Simulation summary

We ran HSE06 on the Ba–F complex (BaHf–FO) in monoclinic HfO2 in P21/c (remark: the host may rearrange around Ba_Hf–F_O(+1)) and found that its metastable (+/0) CTL above the VBM is 1.43 eV and its metastable (+/0) CTL below the CBM is 4.26 eV.